Computed values

1. cesium mercury telluride (Cs<sub>2</sub>HgTe<sub>2</sub>) (Pbam), in the unit cell of Cs<sub>2</sub>HgSe<sub>2</sub>: DFT (PBE) (remark: doubtful) directionally averaged hole effective mass (harmonic mean) 1.297 m_e
2. ordered ZnSe<sub>0.25</sub>Te<sub>0.75</sub> (Pm): DFT (PBEsol) directionally averaged hole effective mass (harmonic mean) 0.211 m_e, Voigt–Reuss–Hill shear modulus 24.46 GPa, modulus of elasticity (Hill average) 63.68 GPa, VRH Poisson's ratio 0.301, polycrystalline P-wave velocity 3.896 km/s
3. SiC (P3m1), external pressure of 3 GPa: PBE+D3 directionally averaged hole effective mass (harmonic mean) 0.579 m_e [lab value: SiC (α, P63mc) at ambient pressure: hole mass 1 m_e (weighted average)]
4. ordered W<sub>0.25</sub>Mo<sub>0.75</sub>S<sub>2</sub> (Pmm2), +2% biaxial strain in (010), no Poisson relaxation: GFN1-xTB (tight binding) (remark: doubtful: it relaxed to a cell whose proportions differ from the given one's by over 8%) directionally averaged hole effective mass (harmonic mean) 0.905 m_e, energy difference ΔE with respect to the unstrained lattice 8.631 meV/atom, mean biaxial stress (tension positive) 3.788 GPa